Computed values

Q: What does DFT (r2SCAN) give for Ti₃B₂N₂ (space group R-3m, #166)?
A: The E_form is -1.55 eV/atom.